Formula & Case & Theory & Remark & Result \\
\hline
the reaction chd* → cyclo[CH2CHCHCHCHCH]* + H* on Mo(110) precovered with 5.3 I per nm² & 1.12 nm² cell, chd: 1,3-cyclohexadiene & rev-vdW-DF2 & this method missed its lab check on clean surfaces' barriers; the layer rearranges into a higher form than its reference, and a lower one may exist; any barrier to entering the layer is left out & transition-state energy referenced to the vapour-phase reactant -0.28 eV \\
formation of AlI2* and I* from AlI3* on the Al/Rh-terminated RhAl(110) slab with Cl preadsorbed at an areal density of 5.9 nm⁻² & 1.01 nm² cell & optB88-vdW//rev-vdW-DF2 & the same calculation in rev-vdW-DF2 missed its lab check on clean surfaces' barriers; the saddle has no imaginary mode on a rigid slab & transition-state energy referenced to the vapour-phase reactant -1.61 eV \\
reaction Co(tmeda)Cl2* → Co(tmeda)Cl* + Cl* on Si-terminated CoSi2(111) precovered with 8.1 Cl per nm² & 1.49 nm² cell, tmeda: tetramethylethylenediamine & rev-vdW-DF2 & this method missed its lab check on clean surfaces' barriers; the barrier may be far too high, as the path may not begin at the reactant's lowest pose; the surface itself rearranges; only an estimate, as no saddle converged & transition-state energy referenced to the vapour-phase reactant 0.97 eV \\
H2O* dissociation into OH* + H* on the Ru(10-15) surface at an acac coverage of 1.8 nm⁻² & 1.69 nm² cell, acac: acetylacetonate & rev-vdW-DF2 & this method missed its lab check on clean surfaces' barriers; any barrier to entering the layer is left out & transition-state energy referenced to the vapour-phase reactant -0.15 eV \\
reaction Rh(CH2CHCHCH2)(Cp)* → Rh(cyclo[CCHCHCHCH])(CH2CHCHCH2)* + H* on Rh(111) precovered with 10.2 O per nm² & 1.57 nm² cell & rev-vdW-DF2 & this method missed its lab check on clean surfaces' barriers; only an estimate, as no saddle converged & transition-state energy referenced to the vapour-phase reactant -0.83 eV; difference in gas-referenced transition-state energy between the covered and clean surfaces (covered − clean) 1.47 eV \\
decomposition of adsorbed SiHCl3 to adsorbed SiHCl2 and adsorbed Cl on silicon-terminated C54 TiSi2(111) with 17.6 preadsorbed titanium atoms per square nanometer & 1.36 nm² cell & r²SCAN+rVV10//rev-vdW-DF2 & the same calculation in rev-vdW-DF2 missed its lab check on clean surfaces' barriers; the program warned about an electronic state; the path may rise further; only an estimate, as no saddle converged; a reactant or product has no intact minimum; further bonds break past the saddle & transition-state energy referenced to the vapour-phase reactant -0.43 eV \\
reaction TiCpCl3* → TiCl3* + (Cp)* on Al-terminated γ-TiAl(110) precovered with 7.3 Cl per nm² & 1.37 nm² cell & r²SCAN+rVV10//rev-vdW-DF2 & the same calculation in rev-vdW-DF2 missed its lab check on clean surfaces' barriers; the surface itself rearranges; the energy of spin polarization is rev-vdW-DF2's; the program warned about an electronic state; counts from the reactant's rearranged layer; the search may have missed a lower arrangement of the layer; may include a further rebuilding of the surface; the layer is metastable; a lower path may have been missed; only an estimate, as no saddle converged; the slab's lower magnetic state isn't used & transition-state energy referenced to the vapour-phase reactant 1.45 eV \\
reaction ScCp3* → Sc(cyclo[CCHCHCHCH])Cp2* + H* on Al/Sc-terminated Al3Sc(111) precovered with 2.5 (Cp) per nm² & 2.03 nm² cell & r²SCAN+rVV10//rev-vdW-DF2 & the same calculation in rev-vdW-DF2 missed its lab check on clean surfaces' barriers; the surface itself rearranges; any barrier to entering the layer is left out; only an estimate, as no saddle converged & transition-state energy referenced to the vapour-phase reactant 0.01 eV \\